Calculated properties

Crystal & Space group & Case & Theory & Magnetic moment per atom [Bohr magnetons per atom] \\
\hline
CoGa2Se4 & I-42m & +0.75% biaxial strain in the (001) plane & TASK & 0.0 \\
NbNi & P4/mmm & on the lattice of VNi & r2SCAN+SOC & 0.0 \\
Co$_7$Ga & #225 & - & MS-B86bl & 1.4 \\
FeCoPt2 & P4/mmm & - & r²SCAN & 1.5 \\